Calculated properties

Task: estimate the GGA-PBE result for cubic calcium titanium trioxide (P = 3 GPa).
Answer: theoretical electronic band gap 1.95 eV
When CaTiO3 (perovskite, Pnma) at ambient pressure is measured, the band gap is 3.5 eV (approximate).

Q: What does DFT-LDA give for CSi3 (space group R3m, no. 160)?
A: The cell volume per atom is 14.1 Å3/atom.

Task: estimate the r²SCAN result for ordered Sn0.5Ge0.5 (space group P6_3mc, no. 186).
Answer: mass density 5.532 g/cm3, average nearest-neighbor distance 2.648 Å, lattice parameter a 4.317 Å, c 7.117 Å and mean distance between the tin site and the 4 closest atoms 2.652 Å

Q: What does Stillinger-Weber (force field) give for 4H-zinc monosulfide (biaxial ε_∥ = -0.75%, (0001) plane)?
A: The E_strain is 0.766 meV per atom and the mean in-plane normal stress in the tension-positive convention is -0.867 GPa.

Q: What does r²SCAN give for B1 zirconium(IV) carbide (remark: doubtful: it includes the strain energy of another functional's geometry)?
A: The ΔE_f is -1.07 eV atom⁻¹.
Experimentally, it has a formation enthalpy of -188 kJ/mol (298 K).

Q: What does GGA-PBEsol give for Co2Ni2SiGe3 (space group Pm, no. 6) (-2% axial strain in the [010] direction)?
A: The longest Ni bond length in the first coordination shell is 2.838 Å and the average lateral strain is 0.822 %.

Q: What does GGA-PBEsol give for La2ScAlO6 (space group P4/mmm) (at 3 GPa)?
A: The lattice parameter a is 3.908 Å, the c is 7.686 Å, the mass density is 6.306 g/cm3, the average nearest-neighbor distance is 2.058 Å, the shortest Al nearest-neighbour distance is 1.805 Å and the longest Al bond length in the first coordination shell is 1.954 Å.

Task: estimate the PET-OMAD-S (machine-learned potential) result for CuInSn (space group I4mm, no. 107) (remark: doubtful: it includes the strain energy of another functional's geometry).
Answer: ΔE_f 0.09 eV atom⁻¹